First-principles data

DFT-r2SCAN predicts that Th at the coincidence heterointerface of Ir(111) on Si-terminated 3C-SiC(111) (substituting on the most open Ir site, one solute atom per 0.77 nm², matched at 4:3 surface cells, rotated by 30°, SiC strained by 1.9% and 1.9%) (remark: not checked against measurements; an idealized interface, with no sites tried inside the SiC) has a segregation energy from a substitutional site in bulk Ir (negative if bound) of -1.76 eV.

RPBE predicts that Cl at the coincidence-site interface joining Ir(111) to TiN(001) (interfacial solute density of one atom per 1.02 nm², 16:11 surface cells in coincidence at 4.3°, TiN side strained by 3.6% and 0.3%) (remark: not checked against measurements; an idealized interface, with no sites tried inside the TiN) has a segregation energy from a substitutional site in bulk Ir (negative if bound) (most stable site) of -2.23 eV.

DFT-PBEsol gives Zn solute atom at the [1-10]-axis Σ11 symmetric tilt CSL boundary on the (113) plane of fcc Ir (one segregated atom for every 0.86 nm² of boundary) (remark: the same calculation in r2SCAN missed its lab check) a segregation energy from a substitutional site in bulk Ir (negative if bound) (most stable site) of -0.26 eV.

RPBE predicts that O at the Ir(111)/β-Si3N4(0001) coincidence interface (interfacial solute density of one atom per 1.60 nm², 25:3 surface cells in coincidence at 30°, Si3N4 side strained by 3.2% and 3.2%) (remark: not checked against measurements; an idealized interface, with no sites tried inside the Si3N4) has a segregation energy from a substitutional site in bulk Ir (negative if bound) (most stable site) of -3.59 eV.